First-principles data

## PtGe3 (space group P-3m1, #164)
DFT-r2SCAN results
net magnetization: 0.00 Bohr magnetons per atom

## Ba2NiPdO4 (space group P2_1/m, #11)
DFT-r2SCAN results
net magnetization: 0.00 Bohr magnetons per atom